DFT results

BaPbV2O6 [I4mm] / r2SCAN / density: 6.61 g/cm³ / energy above competing phases: 97 meV/atom / cohesive energy: 5.65 eV/atom
LiHSO$_{4}$ [#1] / r2SCAN+rVV10 / volume: 12.3 Å³/atom